Computed values

Crystal	Case	Functional	Remark	Post-impact energy of the relaxed slab and all species leaving it, kinetic energy excluded, with respect to the original slab and the isolated projectile [eV]
dimerized Si(100) (2×1) with a single Br chemisorbed on every dimer atom	one impact of a neutral 50 eV Ar atom, incident along the normal, aimed at a point 0.1 Å from the highest atom, which is Br, on a line that passes 0.10 Å from Br 2.1 Å above the top and 0.70 Å from Si at the top, slab at 0 K	PBEsol on r²SCAN geometries	not checked against measurements; one trajectory, not a mean	5.49